First-principles data

gas-phase reaction ScCl2Br → ScCl2 + Br / PBE0-D3(BJ) / Sc-Br internuclear distance to the outgoing ligand in the undissociated reactant 2.421 Å / total Wiberg-Mayer bond order to the leaving ligand 0.96 / compliance-based force constant of the bond that breaks 187 N/m / q<sub>Bader</sub>(leaving ligand) in the reactant -0.65 e / electronic dissociation energy to frozen fragments 446 kJ mol⁻¹
gas-phase reaction ScBr → Sc + Br / PBE0-D3(BJ) (remark: a ground state's spin is unsure) / Sc-Br internuclear distance to the outgoing ligand in the undissociated reactant 2.406 Å / total Wiberg-Mayer bond order to the leaving ligand 1.03 / compliance-based force constant of the bond that breaks 173 N/m / q<sub>Bader</sub>(leaving ligand) in the reactant -0.70 e / electronic dissociation energy to frozen fragments 399 kJ mol⁻¹